Task: estimate the r²SCAN ΔSCF on HSE06 geometries result for an Al atom (bonded to 5 O at 1.73 to 1.92 Å; 3.5 Å into the amorphous Al2O3 from the interface) in a stack of overlayer of Al2O3 on (001)-oriented InP terminated by indium atoms (remark: atoms' shifts narrowly missed their lab check; one small model of the interface; the frozen core made Al's shifts 12% off in test molecules).
Answer: core-level Al 2p binding-energy shift (relative to the mean line inside the amorphous Al2O3) -0.47 eV